La$_{8}$Ge$_{5}$P (#82); r²SCAN; mean Bader charge on lanthanum atoms 1.39 e; mean Bader charge on germanium atoms -1.87 e; mean Bader charge on phosphorus atoms -1.82 e
CsAuI$_{2}$Br (#139); r²SCAN+rVV10; 5p orbital population per Cs atom (occupied states) 6.0; normalized first moment of the occupied Cs 5p projected density of states about the VBM -7.77 eV; 5d orbital population per Au atom (occupied states) 9.5; normalized first moment of the occupied Au 5d projected density of states about the VBM -3.67 eV; 5p orbital population per I atom (occupied states) 5.3; normalized first moment of the occupied I 5p projected density of states about the VBM -1.95 eV
Ti$_{2}$PdAl (#123); r²SCAN; worst-axis ρ$_{0λ}$ 20.8 ×10⁻¹⁶ Ω m²
Zn2P2S6 (R-3); r²SCAN+rVV10; B/G 1.78; longitudinal speed of sound 4.41 km s⁻¹; S-wave velocity V$_{S}$ 2.50 km s⁻¹; average sound velocity 2.78 km s⁻¹; Debye temperature (Θ$_{D}$) 306 K; κ$_{min}$ 0.72 W m-1 K-1
Ca2CrZrO6 (P21/c); r²SCAN+U; ΔH$_{f}$ -3.14 eV atom⁻¹
UNpO5 (C2/c); r²SCAN+U; average volume per atom 16.1 A^3/atom
La$_{6}$Ir$_{2}$PtAu$_{3}$ (#12); r²SCAN; L* (CIELAB colour) 80; colour parameter a* 13; color parameter b* 30; colour coordinate C* (CIELAB) 32
CsCl-type LiTl; r²SCAN; optical dielectric constant (real part, 633 nm) -25; imaginary part of the dielectric constant at a wavelength of 633 nm 4.3
Mg$_{3}$Zn$_{4}$ (#176); r²SCAN; interband imaginary permittivity ε″ at 3 eV 6.9; interband imaginary permittivity ε″ at 5 eV 1.2
Y$_{8}$Si$_{3}$PTe$_{4}$ (#166); r²SCAN+rVV10; ħω_p 2.73 eV; rms band velocity at the Fermi level 6.59 ×10⁵ m/s; ρ$_{0λ}$ product 44.2 ×10⁻¹⁶ Ω m²; ω$_{p}$,min 2.46 eV; plasma frequency along the direction where it is highest 2.85 eV; best-axis ρλ 41.0 ×10⁻¹⁶ Ω m²
TiNi$_{6}$In (#187); r²SCAN; average volume per atom 12.0 A^3/atom
Sr$_{2}$Fe(CO$_{3}$)F$_{5}$ (#14); HSE; max abs(m) in Fe atomic spheres 4.07 μB
Sc$_{2}$CrHfS$_{6}$ (#146); r²SCAN shifted to the HSE06 gap; calculated absorption threshold measured from the band-gap energy 0.03 eV; direct absorption onset at α = 10 μm⁻¹ 1.58 eV; direct absorption coefficient at 589 nm 17 per μm; ideal PCE at 0.5 μm absorber thickness (direct transitions only) 30.5 %
Li$_{4}$CeNp$_{3}$S$_{8}$ (#166); r²SCAN; J$_{s}$ 0.37 T
YbZn$_{13}$ (#226); r²SCAN; Yb-5d N(E$_{F}$) per eV per Yb atom 0.45; Yb-4f N(E$_{F}$) per eV per Yb atom 0.29; Zn-3d N(E$_{F}$) per eV per Zn atom 0.005
Co2CrGa (P4/mmm); r²SCAN; interband imaginary permittivity ε″ at 3 eV 23; interband imaginary permittivity ε″ at 5 eV 7.5